With r2SCAN, we obtain for an added Al atom (bonded to 2 O at 1.85 to 2.11 Å, 2 N at 1.95 to 2.04 Å and 1 Ti at 2.96 Å; in the electrode's outer plane that the polarization points towards) at Al on N's site (in the electrode's outer plane that the polarization points towards) in a stack of orthorhombic Hf0.5Zr0.5O2 sandwiched between two TiN(111) electrodes with 5.6 extra O/nm² (remark: one small model of the interface; the oxide has a head-to-head domain wall; includes a wider rearrangement of the stack; atoms move off their sites) a ground-state QTAIM charge of Al of 1.60 e.

Calculations on the gas-phase ion-pair formation e⁻ + GaMe2F → GaMe2⁺ + F⁻ + e⁻ with B2GP-PLYP-D3(BJ)//ωB97X-D3(BJ) (remark: not checked against measurements) yield a thermochemical onset at 0 K of 8.35 eV.

Calculations on the reaction O-H* + RuO4 → O-RuO3(OH)* on hydroxylated m-ZrO2(-111) surface (4.5 bridging OH/nm²) (lateral cell area 1.33 nm², under 10 Pa of gas) with transition-state theory on r2SCAN+rVV10 (remark: this method missed its lab check on sticking probabilities; includes a rearrangement of the surface; other bonds change too; the product can fall back, so it assumes a further step that takes 1 s) yield a log10 of the net rate per site in s⁻¹ at 150 °C, for this reaction in the absence of competing ones of -2.1, a log10 of the net rate per site in s⁻¹ at 250 °C, for this reaction in the absence of competing ones of -2.0, a log10 of the net rate per site in s⁻¹ at 350 °C, for this reaction in the absence of competing ones of -3.5 and a log10 of the net rate per site in s⁻¹ at 450 °C, for this reaction in the absence of competing ones of -4.8.

Calculations on the reaction cyclo[CH(SiCl2)CHCHCHCH]* → (Cp)* + SiCl2* on Si-terminated MnP-type RhSi(011) (axes b < a < c) with r2SCAN+rVV10//rev-vdW-DF2 (remark: not checked against measurements) yield a ΔE_rxn (species adsorbed separately) of 0.77 eV.